amorphous SiO2 with a surface OH density of 4.1 nm⁻², etch step (*O)SiF3 + PF3(g) → *OPF2 + SiF4(g) (PF3 breaking the last Si-O back bond; once the site has reacted with 2 HF), at the Si atom initially coordinated to three F at 1.56, 1.57 and 1.57 Å and one O at 1.60 Å, breaking the 1.60 Å bond, 1.45 nm² supercell / rev-vdW-DF2//r2SCAN+rVV10 (remark: not checked against measurements; a better way to the gas may need less; one patch of a glass that a learned potential made; one site of one small amorphous model; the surface is metastable, as it has a lower form) / desorption energy of the gaseous product 0.19 eV
surface-fluorinated β-Ga2O3(010), 11.6 F nm⁻², ligand transfer F* + SiHCl(CH3)2 → Cl* + SiHF(CH3)2, which hands Cl to a top Ga atom (originally bonded to 3 F and 2 O), in-plane supercell area: 1.37 nm2 / RPBE//r2SCAN+rVV10 (remark: not checked against measurements; includes a rearrangement after desorption; the ligand ends on another atom; the surface is metastable, as it has a lower form) / desorption energy of the gaseous product -1.54 eV
Si0.5Ge0.5(100)-(2×1), with one Cl on each dimer atom, etch step (*Si)SiCl3 + Cl(g) → *Si• + SiCl4(g) (Cl• breaking the last Si-Si back bond; once the site has reacted with 2 Cl2), 1.22 nm² cell / HSE06-D3(BJ)//r2SCAN+rVV10 (remark: not checked against measurements; includes the strain of a crowded layer; one random arrangement of the alloy; other bonds change too) / desorption energy of the gaseous product 0.41 eV
bare Si(100) with tilted surface dimers in a p(2×2) arrangement, etch step (*Si)2(*SiF)SiF → the surface without it + SiF2(g) (SiF2 leaving, with its neighbour's F; once the site has reacted with 1 F2), in-plane supercell area: 1.18 nm2 / rev-vdW-DF2//r2SCAN+rVV10 (remark: r2SCAN+rVV10 missed its lab check on desorption; for the first to leave a perfect terrace; its electronic state is in doubt; other bonds change too) / desorption energy of the gaseous product 1.33 eV
hydroxylated monoclinic HfO2(-111), with 2.3 terminal OH and 2.3 bridging OH per nm², reaction O-H* + Hf(NEt2)4 → O-Hf(NEt2)3* + HNEt2 (first ligand exchange), 1.31 nm² cell / rev-vdW-DF2//r2SCAN+rVV10 (remark: not checked against measurements; includes a rearrangement after desorption) / desorption energy of the gaseous product -0.25 eV
H-covered Ge(001)-2×1, strained by +1.5% in its plane, reaction H* + H* → H2(g) (recombinative desorption; both atoms leave one Ge atom) with both atoms from the first of two neighbouring top atoms that aren't dimerised (GeH-H and GeH-H), 2.64 nm² cell / r2SCAN+rVV10 (remark: not checked against measurements; includes a rearrangement after desorption) / desorption energy of the gaseous product -0.08 eV
amorphous Si3N4 with 4.3 NH2 and 4.3 NH per nm², etch step (*N)2(*NH)Si(NH2) + HF(g) + HF(g) → (*N)(*NH)SiF(NH2) + *NH + HF(g) (HF breaking the Si-N back bond (to *N), with a second HF as the proton's relay), at the Si that starts bonded to N at 1.71, N at 1.71, N at 1.81 and N at 1.85 Å, whose 1.81 Å bond breaks, 1.16 nm² cell / rev-vdW-DF2//r2SCAN+rVV10 (remark: not checked against measurements; a better way to the gas may need less; its edge-sharing tetrahedra may be unusually reactive; one patch of a glass that a learned potential made; one site of one small amorphous model; the surface is metastable, as it has a lower form) / desorption energy of the gaseous product 0.54 eV
GaAs(110), with one OH on each top Ga and one H on each top As, etch step *Ga + *AsH2 + HF(g) → *Ga-F + AsH3(g) (HF turning AsH2 into AsH3; once the site has reacted with 1 HF), in-plane supercell area: 1.35 nm2 / rev-vdW-DF2//r2SCAN+rVV10 (remark: not checked against measurements; a surface atom is also pulled from its site; includes a rearrangement after desorption; the surface is metastable, as it has a lower form) / desorption energy of the gaseous product -0.41 eV
bare GaN(10-10), etch step *Ga + *NH2 + HF(g) → *Ga-F + NH3(g) (HF turning NH2 into NH3; once the site has reacted with 2 HF), 0.99 nm² cell / HSE06-D3(BJ)//r2SCAN+rVV10 (remark: not checked against measurements; a better way to the gas may need less) / desorption energy of the gaseous product 1.93 eV
Mo(110) bearing 3.6 terrace Cl per nm², etch step *MoOCl2 + *Cl → MoOCl3(g) (the Mo is an adatom, and takes Cl from the terrace), in-plane supercell area: 1.12 nm2 / rev-vdW-DF2//r2SCAN+rVV10 (remark: not checked against measurements; a structure isn't fully relaxed; the open-shell product is less sure) / desorption energy of the gaseous product (from its lowest adsorbed form found) 5.19 eV
(0001)-oriented LaF3 surface, ligand transfer F* + SiCl(CH3)3 → Cl* + SiF(CH3)3, which hands Cl to a top La atom (originally bonded to 9 F), in-plane supercell area: 1.33 nm2 / ωB97M-V//r2SCAN+rVV10 (remark: not checked against measurements; includes a rearrangement after desorption) / desorption energy of the gaseous product -0.29 eV
AlN(10-10) passivated with one NH2 group per top-layer Al and one H atom per top-layer N, reaction NH2* + aniline → NHPh* + NH3 (surface group's replacement), computational cell spanning 0.93 nm^2 / HSE06-D3(BJ)//r2SCAN+rVV10 (remark: not checked against measurements; includes a rearrangement after desorption) / desorption energy of the gaseous product -1.12 eV
bare MgO(100), etch step *OH + *OH → *O + H2O(g) (H2O forming from OH and a neighbouring OH; once the site has reacted with 2 HBr), 1.41 nm² cell / r2SCAN+rVV10 (remark: not checked against measurements) / desorption energy of the gaseous product 1.22 eV
Rh(111) bearing 1.0 terrace Br per nm², etch step *RhBr2 + *Br → RhBr3(g) (the Rh is an adatom, and takes Br from the terrace), in-plane supercell area: 0.99 nm2 / rev-vdW-DF2//r2SCAN+rVV10 (remark: not checked against measurements; its electronic state is in doubt; r2SCAN+rVV10's magnetism here may be an artefact; the open-shell product is less sure; the product is barely a minimum) / desorption energy of the gaseous product 5.34 eV
hydroxylated (0001) surface of α-Al2O3 with a bridging OH density of 15.3 nm⁻², reaction O-H* + (O)2MoCl3* → (O)3MoCl2* + HCl (later ligand exchange; following O-H* + MoCl5 → O-MoCl4* + HCl and then O-H* + O-MoCl4* → (O)2MoCl3* + HCl; the grafted Mo is bonded to two O and one OH of the surface), 1.37 nm² simulation cell / HSE06-D3(BJ)//r2SCAN+rVV10 (remark: not checked against measurements) / desorption energy of the gaseous product 0.49 eV
Ru(0001) bearing 6.0 terrace Cl per nm², etch step *RuO3 + *Cl → RuO3Cl(g) (the Ru is an adatom, and takes Cl from the terrace), in-plane supercell area: 1.01 nm2 / RPBE//r2SCAN+rVV10 (remark: not checked against measurements; the open-shell product is less sure; the product is barely a minimum) / desorption energy of the gaseous product 2.16 eV
bare anatase TiO2(101) surface, etch step *OH + *OH → *O + H2O(g) (H2O forming from OH and a neighbouring OH; once the site has reacted with 2 HF), in-plane supercell area: 1.16 nm2 / RPBE//r2SCAN+rVV10 (remark: not checked against measurements; a better way to the gas may need less) / desorption energy of the gaseous product 0.11 eV
otherwise clean Si(001)-2×1, reaction H* + H* → H2(g) (recombinative desorption) at neighbouring atoms of two dimers in one row (Si-H and Sn-H), 2.36 nm² cell / HSE06-D3(BJ)//r2SCAN+rVV10 (remark: not checked against measurements; a state with two lone dangling bonds may have a lower, spin-polarized form; includes a rearrangement after desorption) / desorption energy of the gaseous product -0.16 eV
Ir(111), with a quarter layer of O in fcc hollows (2×2), etch step *Ir + *OH + HCl(g) → *Ir-Cl + H2O(g) (HCl turning OH into H2O; once the site has reacted with 1 HCl), in-plane supercell area: 1.02 nm2 / r2SCAN+rVV10 (remark: not checked against measurements; a better way to the gas may need less) / desorption energy of the gaseous product 1.12 eV